Calculated properties

Within RPBE, an individual Cu atom on the (0001) surface of Re (remark: the same calculation in r2SCAN+rVV10 missed its lab check on barriers) is found to have a hopping diffusion barrier E_hop along the lowest-barrier direction of 0.165 eV.
A pair made of a F interstitial and a Ga dopant on an In site (Fᵢ–Ga_In) in c-indium sesquioxide (charge 0, spin 1/2, on the In site with 6 O at a mean 2.18 Å, about C1 symmetry, nucleus: In with 6 O at 2.13 to 2.24 Å, 4.47 Å from the atom with the most spin) was studied in PBEsol on HSE06 geometries (remark: the isotropic part lacks core polarization), where its ¹¹⁵In isotropic hyperfine constant equals -36.3 MHz and its ¹¹⁵In dipolar hyperfine coupling T (A∥ = A_iso + 2T) equals 4.11 MHz.